formula & symmetry & method & result \\
\hline
Ba2AuGaTe5 & Cmc21 & r²SCAN+rVV10 & Drude plasma frequency 0.63 eV; √⟨v_F²⟩ 2.02 ×10⁵ m/s; product of electrical resistivity ρ and carrier mean free path λ 306 ×10⁻¹⁶ Ω m²; plasma frequency along the direction where it is lowest 0.16 eV; ω_p,max 1.01 eV; ρλ along the most favorable axis 129 ×10⁻¹⁶ Ω m² \\
Sr3PtIn3Ge2 & P-62m & r2SCAN & Drude plasma frequency 2.86 eV; √⟨v_F²⟩ 4.89 ×10⁵ m/s; product of electrical resistivity ρ and carrier mean free path λ 32.4 ×10⁻¹⁶ Ω m²; plasma frequency along the direction where it is lowest 2.47 eV; ω_p,max 3.03 eV; ρλ along the most favorable axis 29.4 ×10⁻¹⁶ Ω m² \\
ZrPt4In & Cmcm & r2SCAN & Drude plasma frequency 3.54 eV; √⟨v_F²⟩ 5.41 ×10⁵ m/s; product of electrical resistivity ρ and carrier mean free path λ 23.8 ×10⁻¹⁶ Ω m²; plasma frequency along the direction where it is lowest 2.69 eV; ω_p,max 4.25 eV; ρλ along the most favorable axis 17.7 ×10⁻¹⁶ Ω m² \\
La2NiRhSi4 & Amm2 & r2SCAN & Drude plasma frequency 2.72 eV; √⟨v_F²⟩ 3.27 ×10⁵ m/s; product of electrical resistivity ρ and carrier mean free path λ 24.8 ×10⁻¹⁶ Ω m²; plasma frequency along the direction where it is lowest 2.49 eV; ω_p,max 2.92 eV; ρλ along the most favorable axis 21.2 ×10⁻¹⁶ Ω m² \\
Ti2IrPdCu2Ga2 & P-4m2 & r2SCAN & Drude plasma frequency 3.09 eV; √⟨v_F²⟩ 3.13 ×10⁵ m/s; product of electrical resistivity ρ and carrier mean free path λ 16.6 ×10⁻¹⁶ Ω m²; plasma frequency along the direction where it is lowest 3.09 eV; ω_p,max 3.10 eV; ρλ along the most favorable axis 16.4 ×10⁻¹⁶ Ω m² \\
TbNi4P2 & P42/mnm & r2SCAN & Drude plasma frequency 2.71 eV; √⟨v_F²⟩ 2.22 ×10⁵ m/s; product of electrical resistivity ρ and carrier mean free path λ 16.6 ×10⁻¹⁶ Ω m²; plasma frequency along the direction where it is lowest 2.48 eV; ω_p,max 3.11 eV; ρλ along the most favorable axis 13.0 ×10⁻¹⁶ Ω m² \\
LuNiPb & P-62m & r2SCAN & Drude plasma frequency 3.22 eV; √⟨v_F²⟩ 4.82 ×10⁵ m/s; product of electrical resistivity ρ and carrier mean free path λ 24.4 ×10⁻¹⁶ Ω m²; plasma frequency along the direction where it is lowest 1.71 eV; ω_p,max 5.02 eV; ρλ along the most favorable axis 10.9 ×10⁻¹⁶ Ω m² \\
Zn5Ga & P4/mmm & r2SCAN & Drude plasma frequency 10.22 eV; √⟨v_F²⟩ 14.7 ×10⁵ m/s; product of electrical resistivity ρ and carrier mean free path λ 7.25 ×10⁻¹⁶ Ω m²; plasma frequency along the direction where it is lowest 9.25 eV; ω_p,max 10.68 eV; ρλ along the most favorable axis 6.76 ×10⁻¹⁶ Ω m² \\
LaNi2Ga2 & P4/nmm & r2SCAN & Drude plasma frequency 4.02 eV; √⟨v_F²⟩ 4.07 ×10⁵ m/s; product of electrical resistivity ρ and carrier mean free path λ 13.0 ×10⁻¹⁶ Ω m²; plasma frequency along the direction where it is lowest 2.66 eV; ω_p,max 4.55 eV; ρλ along the most favorable axis 10.3 ×10⁻¹⁶ Ω m² \\
Sr3CaMn2FeO10 & I4mm & r²SCAN+U & Drude plasma frequency 1.59 eV; √⟨v_F²⟩ 3.58 ×10⁵ m/s; product of electrical resistivity ρ and carrier mean free path λ 77.3 ×10⁻¹⁶ Ω m²; plasma frequency along the direction where it is lowest 0.44 eV; ω_p,max 1.93 eV; ρλ along the most favorable axis 53.5 ×10⁻¹⁶ Ω m² \\
NiPd3 & Pm-3m & r2SCAN & Drude plasma frequency 6.34 eV; √⟨v_F²⟩ 3.99 ×10⁵ m/s; product of electrical resistivity ρ and carrier mean free path λ 6.65 ×10⁻¹⁶ Ω m²; charge-current spin polarization P_j 19 % \\
ZrPtZn2 & Cmcm & r2SCAN & Drude plasma frequency 4.00 eV; √⟨v_F²⟩ 4.20 ×10⁵ m/s; product of electrical resistivity ρ and carrier mean free path λ 14.2 ×10⁻¹⁶ Ω m²; plasma frequency along the direction where it is lowest 3.73 eV; ω_p,max 4.23 eV; ρλ along the most favorable axis 12.4 ×10⁻¹⁶ Ω m² \\